DFT results

Formula; System; Functional; Remark; C_Q(⁷¹Ga) [MHz]; Electric-field-gradient (EFG) asymmetry η
amorphous InGaZnO4 with a low mass density of 5.53 g cm⁻³; Ga atom (bonded to 5 O at 1.83 to 2.18 Å), defect-free, quenched sample 2; r²SCAN; "such values missed their lab check; a learned potential made the glass"; 20.7; 0.58